the gas-phase ion-pair formation e⁻ + HNEt2 → NEt2⁺ (rearranged) + H⁻ + e⁻, parent molecule: diethylamine | ωB97M-V//ωB97X-D3(BJ) (remark: not checked against measurements) | thermochemical threshold Eth(0 K): 8.26 eV
dissociative attachment process e + GaHCl2 → H + GaCl2⁻ in the gas phase | ωB97M-V//ωB97X-D3(BJ) (remark: not checked against measurements) | thermochemical threshold Eth(0 K): 0.16 eV
gas-phase ion-pair formation e⁻ + HfH(NMe2)3 → HfH(NMe2)2⁺ + NMe2⁻ + e⁻ | PBE0-D3(BJ)//ωB97X-D3(BJ) (remark: not checked against measurements) | thermochemical threshold Eth(0 K): 9.44 eV
gas-phase dissociative electron attachment e⁻ + MgH(iPr) → Mg(iPr) + H⁻ | r2SCAN-D4//ωB97X-D3(BJ) (remark: not checked against measurements) | thermochemical threshold Eth(0 K): 2.06 eV
reaction MnH(CO)2(g) + e⁻ → Mn(CO)2(g) + H⁻(g) | ωB97M-V//ωB97X-D3(BJ) (remark: not checked against measurements; a ground state's spin is unsure) | thermochemical threshold Eth(0 K): 1.98 eV
reaction CoF(CO)(g) + e⁻ → Co(CO)(g) + F⁻(g) | r2SCAN-D4//ωB97X-D3(BJ) (remark: not checked against measurements) | thermochemical threshold Eth(0 K): 2.29 eV
gas-phase dissociative electron attachment e⁻ + GeMe2(iPr) → GeMe2⁻ + iPr | r2SCAN-D4//ωB97X-D3(BJ) (remark: not checked against measurements) | thermochemical threshold Eth(0 K): 1.03 eV
gas-phase dissociative ionization e⁻ + Mo(CO)2(CNMe) → Mo(CO)(CNMe)⁺ + CO + 2 e⁻, CNMe: methyl isocyanide | CCSD(T)//ωB97X-D3(BJ) (remark: not checked against measurements; some of this molecule's thresholds have a large triples correction) | thermochemical threshold Eth(0 K): 8.13 eV
Si(OH) + H⁺ + 2e⁻ channel in the electron ionization of gas-phase SiH(OH) | PBE0-D3(BJ)//ωB97X-D3(BJ) (remark: not checked against measurements) | thermochemical threshold Eth(0 K): 16.61 eV
gas-phase dissociative ionization e⁻ + Zr(NH2)(NMe2)2 → Zr(NMe2)2 + NH2⁺ + 2 e⁻ | ωB97M-V//ωB97X-D3(BJ) (remark: not checked against measurements; a ground state's spin is unsure; spin-contaminated) | thermochemical threshold Eth(0 K): 15.54 eV
the gas-phase dissociative ionization e⁻ + SiMe3(nBu) → SiMe3 + nBu⁺ (rearranged) + 2 e⁻ | r2SCAN-D4//ωB97X-D3(BJ) (remark: not checked against measurements) | thermochemical threshold Eth(0 K): 10.56 eV
reaction C6F14(g) + e⁻ → CF3CF2CFCF2CF2CF3(g) + F⁻(g), parent molecule: perfluorohexane | B2GP-PLYP-D3(BJ)//ωB97X-D3(BJ) (remark: not checked against measurements) | thermochemical threshold Eth(0 K): 1.36 eV
the gas-phase dissociative ionization e⁻ + ZnS → Zn + S⁺ + 2 e⁻ | PBE0-D3(BJ)//ωB97X-D3(BJ) (remark: not checked against measurements) | thermochemical threshold Eth(0 K): 11.80 eV
Li⁻ + I channel of DEA to gaseous LiI | PBE0-D3(BJ)//ωB97X-D3(BJ) (remark: not checked against measurements) | thermochemical threshold Eth(0 K): 2.91 eV
reaction MoH2Cl4(g) + e⁻ → MoH2Cl3(g) + Cl⁻(g) | r2SCAN-D4//ωB97X-D3(BJ) (remark: not checked against measurements; the neutral has a lower form) | thermochemical threshold Eth(0 K): -1.42 eV
the gas-phase dissociative ionization e⁻ + WCl5(SMe2) → WCl5⁺ + Me2S + 2 e⁻ | r2SCAN-D4//ωB97X-D3(BJ) (remark: not checked against measurements) | thermochemical threshold Eth(0 K): 9.30 eV